According to r2SCAN, K2HfF6 (space group P-62m) has a G_Hill of 30.45 GPa, a Young's modulus (Voigt–Reuss–Hill average) of 78.60 GPa, a second-order elastic constant C11 of 104.4 GPa, a second-order elastic constant C12 of 48.44 GPa, a second-order elastic constant C13 of 27.79 GPa and a second-order elastic constant C33 of 148.1 GPa.
According to SevenNet-0 (machine-learned potential), AgCuLa₂ (space group Pmn2₁, No. 31) (remark: doubtful: it relaxed to a cell whose proportions differ from the given one's by over 8%) has a G_Hill of 7.21 GPa, a Young's modulus (Voigt–Reuss–Hill average) of 20.58 GPa, a Hill-averaged Poisson ratio of 0.426, a longitudinal acoustic velocity (polycrystalline average) of 2.862 km s⁻¹, an isotropic aggregate VS of 1.026 km s⁻¹ and a Debye temperature derived from elastic moduli of 115.4 K.